First-principles data

6H-Ba3CaRu2O9, Te_Ru defect, 1 in 4 | DFT-PBEsol (remark: not the ground state; doubtful) | substitution energy: -0.5 eV
Ge1 V1(001) surface (P213, #198), 7.2 Å film | WC | work function: 4.1 eV
TaNbSi (Fmmm), (110) surface, 6.6 Å film | DFT-r2SCAN | density of states within about 0.2 eV of the Fermi level: 0.732 states/eV per atom
delafossite CuInO2 (R-3m, #166), Au_In defect, 1 in 7 | PBEsol+SOC | net spin moment of the cell: 1.94 μB | largest spin moment on one atom: 0.669 μB | largest orbital moment on one atom, in size: 0.278 μB
Ag2 Au1 Cu1 (P4/mmm, #123) | OFR2 | calculated band gap: 0.0 eV
N5 Nb7 Ta1 (Amm2, #38), V_Nb^0 defect (site 3 of 4), 26-atom cell, from the pure elements | PET-OMat-S (machine-learned potential) | defect formation energy: 1.5 eV
NiAl2O4 (I41/amd) | TM | density of states within about 0.4 eV of the Fermi level: 0.424 states/eV per atom | spin polarisation near the Fermi level: -100 % | largest spin moment on one atom: 1.624 μB
Mn4CoAl5 (P4/mmm), (110) surface, 7.8 Å film | DFT-HSE06 | net moment: 1.6 μB/atom